Simulation summary

According to DFT (PBEsol), Zn/Ge co-substituted wurtzite AlN with cation-site fractions of 8.33% Zn and 8.33% Ge (stress-free, one quasi-random Al40Zn4Ge4N48 cell) (remark: the same calculation in r2SCAN+rVV10 missed its lab check) has an ε∞ (E ⊥ c) of 4.81 and an εzz^∞ (z ∥ c) of 5.08.
According to r2SCAN meta-GGA, wurtzite-structure GaN with 33.3% of its cation sites occupied by Gd ((0001) film at -2% biaxial strain, one quasi-random Ga32Gd16N48 cell) (remark: the same calculation in r2SCAN+rVV10 missed its lab check) has an ε∞ (E ⊥ c) of 6.20 and an εzz^∞ (z ∥ c) of 6.28.
At the DFT-LDA level, wurtzite AlN with Be on 8.33% of the cation sites and O on 8.33% of the anion sites (stress-free, one quasi-random Al44Be4N44O4 cell) (remark: the same calculation in r2SCAN+rVV10 missed its lab check) shows an ε∞ (E ⊥ c) of 4.34 and an εzz^∞ (z ∥ c) of 4.54.
At the DFT (PBEsol) level, In/Lu co-substituted wurtzite AlN with cation-site fractions of 8.33% In and 8.33% Lu (stress-free, one quasi-random Al40In4Lu4N48 cell) (remark: the same calculation in r2SCAN+rVV10 missed its lab check) shows an ε∞ (E ⊥ c) of 5.02 and an εzz^∞ (z ∥ c) of 5.25.
According to r2SCAN meta-GGA, wurtzite Al0.67Sc0.33N with Y on 2.08% of the cation sites (stress-free, one quasi-random Al31Sc16YN48 cell) (remark: the same calculation in r2SCAN+rVV10 missed its lab check) has an ε∞ (E ⊥ c) of 5.02 and an εzz^∞ (z ∥ c) of 5.24.
At the r²SCAN+rVV10 level, Mg/Si co-substituted wurtzite GaN with cation-site fractions of 16.7% Mg and 16.7% Si ((0001) film at 0% biaxial strain, one quasi-random Ga32Mg8Si8N48 cell) (remark: this method missed its lab check) shows an ε∞ (E ⊥ c) of 5.03 and an εzz^∞ (z ∥ c) of 5.19.
According to DFT (PBEsol), wurtzite AlN with Gd on 8.33% of the cation sites (stress-free, one quasi-random Al44Gd4N48 cell) (remark: the same calculation in r2SCAN+rVV10 missed its lab check) has an ε∞ (E ⊥ c) of 4.92 and an εzz^∞ (z ∥ c) of 5.11.
According to DFT-LDA, wurtzite AlN with Ca on 16.7% of the cation sites and V on 8.33% of the cation sites (stress-free, one quasi-random Al36Ca8V4N48 cell) (remark: the same calculation in r2SCAN+rVV10 missed its lab check) has an ε∞ (E ⊥ c) of 5.66 and an εzz^∞ (z ∥ c) of 5.83.
At the r2SCAN meta-GGA level, wurtzite-structure GaN with 25% of its cation sites occupied by In (stress-free, one quasi-random Ga36In12N48 cell) (remark: the same calculation in r2SCAN+rVV10 missed its lab check) shows an ε∞ (E ⊥ c) of 5.92 and an εzz^∞ (z ∥ c) of 6.10.
At the HSE06 hybrid DFT level, Mg/Si co-substituted wurtzite AlN with cation-site fractions of 25% Mg and 25% Si (stress-free, one quasi-random Al24Mg12Si12N48 cell) (remark: the same calculation in r2SCAN+rVV10 missed its lab check) shows an ε∞ (E ⊥ c) of 4.16 and an εzz^∞ (z ∥ c) of 4.31.
At the r²SCAN+rVV10 level, wurtzite AlN with Mg on 16.7% of the cation sites and Si on 16.7% of the cation sites ((0001) film at -1% biaxial strain, one quasi-random Al32Mg8Si8N48 cell) (remark: this method missed its lab check) shows an ε∞ (E ⊥ c) of 4.21 and an εzz^∞ (z ∥ c) of 4.42.
According to DFT-LDA, wurtzite-structure GaN with 16.7% of its cation sites occupied by B ((0001) film at +2% biaxial strain, one quasi-random Ga40B8N48 cell) (remark: the same calculation in r2SCAN+rVV10 missed its lab check) has an ε∞ (E ⊥ c) of 5.83 and an εzz^∞ (z ∥ c) of 5.79.
According to HSE06 hybrid DFT, wurtzite-structure Al0.75Sc0.25N with 2.08% of its cation sites occupied by Gd (stress-free, one quasi-random Al35Sc12GdN48 cell) (remark: the same calculation in r2SCAN+rVV10 missed its lab check) has an ε∞ (E ⊥ c) of 4.67 and an εzz^∞ (z ∥ c) of 4.85.
According to r²SCAN+rVV10, wurtzite AlN with Ca on 12.5% of the cation sites and Si on 12.5% of the cation sites (stress-free, one quasi-random Al36Ca6Si6N48 cell) (remark: this method missed its lab check) has an ε∞ (E ⊥ c) of 4.43 and an εzz^∞ (z ∥ c) of 4.55.
According to HSE06 hybrid DFT, Zn/Ge co-substituted wurtzite AlN with cation-site fractions of 12.5% Zn and 12.5% Ge (stress-free, one quasi-random Al36Zn6Ge6N48 cell) (remark: the same calculation in r2SCAN+rVV10 missed its lab check) has an ε∞ (E ⊥ c) of 4.43 and an εzz^∞ (z ∥ c) of 4.61.
According to DFT (PBEsol), wurtzite-structure Al0.67Sc0.33N with 16.7% of its cation sites occupied by Y (stress-free, one quasi-random Al24Sc16Y8N48 cell) (remark: the same calculation in r2SCAN+rVV10 missed its lab check) has an ε∞ (E ⊥ c) of 5.92 and an εzz^∞ (z ∥ c) of 6.20.